{"compound": "aqueous equilibrium [Ce(OH)(H2O)7]³⁺ ⇌ [CeO(H2O)6]²⁺ + H2O + H⁺", "method": "ωB97M-V/SMD//B3LYP-D4 with no outer waters and a literature proton hydration energy", "remark": "this method missed its lab check; the method's mean absolute error on like measurements is 4.1 log units", "dissociation constant (pKa, 25 °C)": -6.2, "ΔrG° at 25 °C [kJ mol⁻¹]": -35.2}
{"compound": "dissociation of aqueous [SeO₂(OH)₂] into H⁺ and [SeO₃(OH)]⁻", "method": "PBE0-D3(BJ)/SMD//B3LYP-D4 with no outer waters and a literature proton hydration energy", "remark": "the same calculation in ωB97M-V/SMD missed its lab check; the method's mean absolute error on like measurements is 4.1 log units", "dissociation constant (pKa, 25 °C)": -4.6}